compound, space group, system, method, remark, result, observed
cubic TbRuGa3, "Pm-3m, #221", "silver on the ruthenium site (AgRu), 1 of 6 replaced", PBEsol, doubtful, energy of substitution 0.90 eV, -
monoclinic FrRbCu2Te2(010) surface, "Cm, #8", film 8.7 angstroms in thickness, r2SCAN, -, avg. NN distance r_NN 2.747 Å; slab thickness between the outermost nuclei 7.201 Å; minimum atomic pair distance r_min 2.378 Å, -
monoclinic ordered Hg0.6Zn0.4Se0.4Te0.6, "Cm, #8", "neutral zinc vacancy (VZn) (next to 2 Se and 2 Te), 30 atoms per supercell, pure elements as reference", MACE-MPA-0 (machine-learned potential), -, ΔE_f 1.19 eV, -
tetragonal UBiTe, "P4/nmm, #129", -, r2SCAN, -, N(E) within ~0.2 eV of E_F 0.783 states/eV per atom; electron spin polarization in an energy window around E_F 75.19 %; maximum local spin moment 2.683 μB, -
trigonal RuNi, "P3m1, #156", -, PBEsol, -, formation enthalpy 0.12 eV/atom, -
theta-TaN, P-6m2, "Lu substituting for Ta, 1 in 18", HSE06, -, energy of substitution 1.80 eV, -
rhombohedral LaOH(11-20) surface, "R-3m, #166", film 4.0 angstroms in thickness, HISS, -, EA 0.96 eV, -
rhombohedral ScPdCu3Ni, "R3m, #160", -, optPBE-vdW, -, volume 13.8 A^3/atom, -
chalcopyrite silver selenogallate, -, -, DSH, -, calculated widest DOS gap near the Fermi level E_F 1.836 eV; calculated energy gap between occupied and unoccupied states 1.836 eV, band gap 1.8 eV
hexagonal Zr4InSiC2(11-20) surface, "P-6m2, #187", film 8.3 angstroms in thickness, r2SCAN, -, N(E) within ~0.2 eV of E_F 0.610 states/eV per atom, -
orthorhombic LaAuIn3, "Fmm2, #42", -, PET-OMAD-S (machine-learned potential), -, modulus of rigidity (Hill average) 17.02 GPa; E_VRH 46.83 GPa; Poisson's ratio ν_H in the Hill approximation 0.375; isotropic aggregate V_P 3.072 km s⁻¹; isotropic aggregate V_S 1.372 km s⁻¹; θ_D from elastic constants 157.6 K, -
tetragonal Ta2WTiC4(100) surface, "I-4m2, #119", film 11.0 angstroms in thickness, HSE06, -, N(E) within ~0.2 eV of E_F 0.265 states/eV per atom, -